[HISS] As dangling-bond site (back-bonded to one As, one Ga and one In) with the As replaced by O, near the Al2O3/As-terminated In0.5Ga0.5As(001) interface, depth 1.3 Å in In0.5Ga0.5As from interface 2, between its lower As-terminated (001) face and Al2O3 (remark: one site in one model; one charge is only metastable; the defect moves or rebonds away from this site; the same calculation in HSE06 missed its lab check): defect transition level (+2/0) above EV of In0.5Ga0.5As = -0.57 eV